DFT results

Compound, System, Functional, Remark, Quadrupole coupling constant C_Q of ¹¹⁵In [MHz], ηQ
amorphous oxide of In and Zn in the atomic ratio 2:1, "In atom (bonded to 6 O; 2.57 Å from the defect) at interstitial H (charge -1; as a hydroxyl; nearest metals Zn at 2.2 Å, In at 2.6 Å, Zn at 2.9 Å, In at 3.1 Å and In at 3.1 Å)", r²SCAN, "such values missed their lab check, which had only other elements; a learned potential made the glass; the structure isn't a minimum in HSE06; it may ionize in a larger cell; metals trap two of the electrons, and in HSE06 such forms are almost never as stable as charge +1; includes a lasting rearrangement of the glass; the sign means little, as η is near 1", 153, 0.99